[r2SCAN on HSE06 geometries] diamond cubic Si, interstitial fluorine atom paired with substitutional platinum, charge 0, spin 1/2, about Cs symmetry, nucleus: Si with 4 Si at 2.33 to 2.36 Å, 3.86 Å from the atom with the most spin, mean of 2 alike (remark: sensitive to the k-mesh; the isotropic part lacks core polarization): isotropic ²⁹Si hyperfine coupling a = -24.5 MHz, axial ²⁹Si hyperfine coupling b (A∥ = a + 2b) = -3.20 MHz